Computed values

1. B migration along Si²⁺–O–Ge (Ge replacing Si⁴⁺) at the Si(001)/SiO2 interface under -1.2% strain (model B, across 21, ∠Si–O–Si = 150°): HSE06 (VASP, on relaxed structures, arrangements: 3, test path: True) migration barrier 0 eV
2. O migration along the O–Si⁴⁺–O path at the Si(001)/SiO2 interface (model A, around site 12, Si–O–Si angles 136° and 139°): HSE06 (VASP, on relaxed structures, arrangements: 3, test path: True) migration barrier 0.78 eV
3. Sb migration along the O-Si⁴⁺-O path in amorphous SiO2 (model C, around site 60, Si-O-Si angles 131° and 129°): r2SCAN (CP2K, relaxed, force limit: 0.02) migration barrier 1.95 eV
4. O hopping along O-Ge(for Si⁴⁺)-O in amorphous SiO2, model A (around 49: Si-O-Si 131° and 146°) at -2.2% strain: DFT-HSE06 migration barrier 2.12 eV
5. Si⁴⁺–O–Si⁴⁺ diffusion path of selenium across site 16 (Si–O–Si = 130°) in a-SiO2 structure B at an applied strain of -2.1%: PET-MAD (a learned potential, repeats: 2x2x1) migration barrier 1.05 eV
6. Li diffusion (q = +1) via the O–Si⁴⁺–O path around site 30 (∠Si–O–Si = 153° and 157°) in Si(001)/SiO2 interface model B at a strain of +1.0%: r2SCAN (VASP, relaxed, cutoff ev: 600, force limit: 0.02) migration barrier 0.32 eV
7. sulfur migrating along Si⁰-Si²⁺-O (entry 55, with 2.36 Å Si-Si bond and 153° Si-O-Si angle) at the model B interface between (001) silicon and SiO2 at a strain of -1.5%: HSE06 (VASP, on a learned potential's structure, mesh: 2) migration barrier 3.26 eV
8. B hopping along Si²⁺-O-Si³⁺ at a Si(110)/SiO2 interface, model E (across 18: Si-O-Si 137°) with charge +1: HSE06 (CP2K, on relaxed structures, mesh: 1, test path: True) migration barrier 1.02 eV